[PBEsol] monoclinic Pd₂Ni₆GeSi₃ (space group Pm, #6) (remark: doubtful: the average over energy may be far from the value at the Fermi level itself, and can even change the other way): density of states within about 0.4 eV of the Fermi level = 0.374 states/eV per atom
[GFN1-xTB (tight binding)] dhcp Pd: lowest optical phonon at the zone centre (negative if imaginary) = 40.14 cm⁻¹